DFT results

r2SCAN on HSE06 geometries gives a Hg_{Mg} center in cubic MgO (magnesium oxide) (Fm3̄m) (charge +1, spin 1/2, about D4h symmetry, nucleus: Mg with 6 O at 2.05 to 2.10 Å, 4.26 Å from the atom with the most spin, mean of 4 alike) (remark: the isotropic part lacks core polarization) an isotropic ²⁵Mg hyperfine coupling a of -0.87 MHz and an axial ²⁵Mg hyperfine coupling b (A∥ = a + 2b) of -0.47 MHz.
DD-r2SCAN gives Sr on Hf's site in HfO2 (Pca21) (net spin 0 μB at charge 0 and 1 μB at charge -1) (remark: a lower electronic state was found; one charge is never the lowest (negative U); such values missed their lab check) a relaxation energy (charge 0, from the geometry of charge -1) of 2.25 eV, a Huang Rhys factor (charge 0, from the geometry of charge -1) of 61, an effective phonon energy (charge 0, along the 0/-1 configuration coordinate) of 34 meV and an effective phonon energy (charge -1, along the 0/-1 configuration coordinate) of 24 meV.
HSE06 predicts that amorphous indium zinc oxide (In:Zn = 1:3 in atomic ratio) with interstitial oxygen (mean over 5 sites with 2 In + 2 Zn around the defect's anion, Fermi level at the conduction band minimum, against ½O2) (remark: a learned potential made the glass; not checked against measurements, and a related check on crystals missed) has a formation energy (charge -2) of -0.31 eV.
r2SCAN predicts that an In atom (bonded to 6 O at 2.15 to 2.38 Å) (the lower in coupling of 2 such) in non-crystalline In₂O₃ (defect-free quenched configuration #5) (remark: such values missed their lab check, which had only other elements; a learned potential made the glass) has a quadrupole coupling C_Q of ¹¹⁵In of -173 MHz and a field-gradient asymmetry η of 0.64.
r2SCAN+rVV10 gives a shorted capacitor of polar (Pca21) Hf0.5Zr0.5O2 (001) between Ta-ended TaN(111) electrodes (8 cation planes thick, ordered alloy, rock-salt TaN strained to fit the film, abrupt single-domain model, polarization counted from cubic fluorite, with 1/2 O added and 1/2 H added for each outermost cation at its top interface, polarized toward the top interface, at the interface that the polarization points toward) (remark: not checked against measurements; an electrode reconstructed) a greatest height of the film's O beyond its outermost cations of 1.70 Å.
r2SCAN gives hexagonal ZnO (P63mc) with Ge substituting for 2.78% of the Zn atoms (1.2×10²¹ cm⁻³) (non-SOC calculation, ordered array of charge-neutral dopants, undoped r2SCAN cell parameters, dopant point group 3m) (remark: not checked against measurements; another form is close in energy, and other methods may prefer it; the Fermi level is uncertain) a Fermi level above the conduction band edge of 1.674 eV.
RPBE//r2SCAN+rVV10 predicts that the etch step (*O)SiF3 + HCl(g) → *OH + SiClF3(g) (HCl breaking the last Si-O back bond; once the site has reacted with 2 HF) on α-cristobalite SiO₂(101) with 4.9 × 10¹⁴ NH₂ cm⁻² (cell area 1.63 nm²) (remark: r2SCAN+rVV10 missed its lab check on barriers; a higher saddle may lie on the way; the surface is metastable, as it has a lower form) has a transition-state energy (relative to the separated reactants) of 1.51 eV and a reverse barrier (from the adsorbed products) of 1.04 eV.
r2SCAN predicts that Ar migration by the interstitial mechanism in α-quartz GeO2 (P3121) (path: the lowest for long-range travel along one line, charge 0) (remark: not checked against measurements) has a migration barrier of 0.21 eV, a migration volume (positive if pressure raises the barrier) of 2.2 Å³, a slope of the migration barrier with tensile biaxial strain in the (001) plane of -14 meV/%, a slope of the migration barrier with tensile strain under uniaxial stress along [100] (minimum over orientations) of -79 meV/% and a slope of the migration barrier with tensile strain under uniaxial stress along [100] (maximum over orientations) of 32 meV/%.